When Hf6BSn2 (P-62m) is calculated with DFT (PBE), the mean density of states in a window of roughly ±0.2 eV centred on EF is 0.471 states/eV per atom.